DFT results

We ran r2SCAN on B replacing Ga next to Be replacing Ga in wurtzite gallium nitride and found that its (0/1−) thermodynamic transition level above the valence band edge is 0.41 eV.